PBEsol on r2SCAN geometries run on IrSi (space group Pnma), dissolved Pt, rich limits set by the pure elements or spontaneous vacancies, ignoring other compounds (remark: the same calculation in r2SCAN missed its lab check; this route is in doubt) finished: activation energy for Ir-vacancy-mediated diffusion at equilibrium under Ir-rich conditions, referenced to the most stable site = 4.92 eV, equilibrium Ea for Si-vacancy-assisted diffusion from the ground-state site, Ir-rich = 4.40 eV, equilibrium Ea for Ir-vacancy-assisted diffusion from the ground-state site, Si-rich = 3.47 eV, activation energy for Si-vacancy-mediated diffusion at equilibrium under Si-rich conditions, referenced to the most stable site = 8.77 eV